[r2SCAN+rVV10] RbLa2AsS2 in P-3m1, no. 164: average volume per atom = 30.1 Å^3/atom